Computed values

Formula, Case, Functional, Remark, "Reaction energy for filling the oxygen vacancy with ½N2 (charge state 0 → -1, Fermi level at the CBM, negative if favorable) [eV]", "Reaction energy for filling the oxygen vacancy with ½N2 (charge state +2 → -1, Fermi level at the CBM, negative if favorable) [eV]"
single N-for-O substitution in an amorphous InGaZnO4 model obtained by cooling at 270 K ps⁻¹, "O site with bonds of 1.83 Å to Ga, 2.02 Å to Zn, and 2.14 and 2.21 Å to In before substitution", HSE06, "a learned potential made the glass; not checked against measurements, and a related check on crystals missed; one site in one model", -0.15, -0.54